## Ti3CoPd2Ge3 [Amm2], (010) surface, 17.2 Å film
DFT (PBE) results
WF: 3.89 eV

## CdSn$_{5}$O$_{6}$ [Pm, monoclinic]
PBE+D3(BJ) results
mean atomic volume: 17.3 A^3/atom